Computed values

According to PBE0-D3(BJ)//ωB97X-D3(BJ), gas-phase PtBr<sub>2</sub>(CO) fragmentation yielding PtBr<sub>2</sub> and CO (remark: not checked against measurements) has a bond dissociation energy at 0 K of 1.78 eV.

According to rev-vdW-DF2, Ru(dmbd) adsorbed on Ru/Si-terminated CsCl-type RuSi(110) (dmbd: 2,3-dimethylbutadiene) (remark: this method missed its lab check) has a formation energy (against Ru(s), CH4(g) and H2(g)) of 5.04 eV.

At the harmonic transition-state theory on rev-vdW-DF2 level, the elementary step *SiCl + *H → *HCl + *Si on the Si-terminated (011) surface of PtSi (b < a < c setting) (remark: this method missed its lab check on barriers) shows a log10 of the forward rate constant in s⁻¹ (200 °C, per site at unit coverages) of -5.3, a log10 of the forward rate constant in s⁻¹ (300 °C, per site at unit coverages) of -2.1, a log10 of the forward rate constant in s⁻¹ (400 °C, per site at unit coverages) of 0.2 and a log10 of the backward rate constant in s⁻¹ (300 °C, per site at unit coverages) of 11.0.

At the RPBE//rev-vdW-DF2 level, the reaction cyclo[C(CH3)CH2CH2CH2CH2CH]* → cyclo[C(CH3)CH2CH2CH2CHCH]* + H* on Mo(110) (remark: the reactant is unbound in this method, so this means little) shows an activation barrier from the adsorbed reactant of 0.21 eV.

At the r2SCAN level, an H atom (neighbours Ga at 1.70 Å (which has 4 O), In at 2.00 Å (4 O); nearest O at 2.57 and 2.75 Å) at an O vacancy holding one H (charge +1; as H on metal; the missing O was bonded to 2 In and 1 Ga; nearest metals Ga at 1.9 Å, In at 2.1 Å, In at 2.7 Å, In at 3.5 Å and In at 3.6 Å) in amorphous InGaZnO<sub>4</sub> (remark: such values missed their lab check, which had only other elements; a learned potential made the glass) shows a quadrupole coupling C_Q of ²H of 0.043 MHz and a field-gradient asymmetry η of 0.69.

According to ωB97X-V, gaseous Mo(acac)2(OH)2 (acac: acetylacetonate) has a dipole moment of 3.67 D.

According to harmonic transition-state theory on rev-vdW-DF2, the loss of one H atom from adsorbed Rh(CH<sub>2</sub>CHCH<sub>2</sub>)<sub>3</sub> to the Rh(111) surface, leaving Rh(CH<sub>2</sub>CHCH<sub>2</sub>)<sub>2</sub>(CH<sub>2</sub>CHCH)* and H* (remark: this method missed its lab check on barriers; it probably has a faster way to split) has a log10 of the forward rate constant in s⁻¹ (200 °C) of 8.5, a log10 of the forward rate constant in s⁻¹ (300 °C) of 9.3, a log10 of the forward rate constant in s⁻¹ (400 °C) of 9.8, a log10 of the backward rate constant in s⁻¹ (300 °C, per site at unit coverages) of -11.9 and a log10 of the reaction probability per collision from the gas (300 °C) of 0.0.

According to r2SCAN, an H atom (neighbours Ga at 1.58 Å (which has 3 O); nearest O at 2.69 and 2.72 Å) at an O vacancy holding one H (charge 0; as H on metal; the missing O was bonded to 3 In and 1 Ga; nearest metals Ga at 2.2 Å, In at 2.4 Å, In at 2.5 Å, In at 2.6 Å and Zn at 3.1 Å) in amorphous In-Ga-Zn-O (In:Ga:Zn = 1:2:1) (remark: not checked against measurements; a learned potential made the glass; it may ionize in a larger cell; this form is never the stable one in HSE06) has an isotropic ¹H hyperfine coupling of 20.6 MHz, a principal ¹H hyperfine value (smallest in size) of 17.9 MHz, a principal ¹H hyperfine value (middle in size) of 18.5 MHz and a principal ¹H hyperfine value (largest in size) of 25.4 MHz.

According to PBEsol, Cl randomly substituted for N in titanium nitride in Fm-3m, no. 225 (concentration 12% on the nitrogen sublattice, 5.8 per 100 sites overall) has a density of 5.34 g/cm³ and a volume change from the perfect crystal with as many sites (uncertain by 0.5 points or more) of 7.2 %.

According to ωB97X-D3(BJ), the transition state of the gas-phase protolysis SiH2I2 + HCOOH → SiHI2OCHO + H2 (singlet path) has a Si-H distance (breaking bond) of 1.65 Å, a Si-H Mayer bond order (breaking bond) of 0.50, a H-O distance (breaking bond) of 1.20 Å, a H-O Mayer bond order (breaking bond) of 0.46, a Si-O distance (forming bond) of 1.80 Å and a Si-O Mayer bond order (forming bond) of 0.84.

At the HSE06 level, the Ti<sub>i</sub> defect in monoclinic hafnium oxide in P2<sub>1</sub>/c, no. 14 (total magnetic moment 0 μB for q = +4 and 1 μB for q = +3) (remark: the host also self-traps holes; such barriers missed their lab check, and real ones can be far lower) shows a classical capture barrier from the configuration-coordinate curves (hole capture at charge +3) of 0.14 eV and a Marcus capture barrier (hole capture at charge +3) of 0.13 eV.

According to r2SCAN+rVV10, lanthanum-doped TiO<sub>2</sub> anatase (2 La in place of titanium and 1 vacant oxygen site in 8 formula units) (most stable of the configurations tested, unstressed, P1 space group, axes in the ideal anatase setting with a ≤ b) (remark: not checked against measurements; the anatase cell is probably only metastable; the anatase cell is partly reconstructed) has a lattice constant a of 3.739 Å, a lattice constant b of 3.977 Å, a lattice constant c of 10.894 Å, a volume per formula unit of 39.78 Å³ and a largest deviation of a cell angle from 90° of 9.5 degrees.